formula; symmetry; case; method; result
BiSb3Se2Te4; -; sheet, -0.5% uniaxial strain along a shortest lattice vector; HSE06@PBE; electron affinity χ 4.10 eV
Pb2ZrHfO6; #25; -; SevenNet-0 (machine-learned potential); atomic volume 14.9 A^3/atom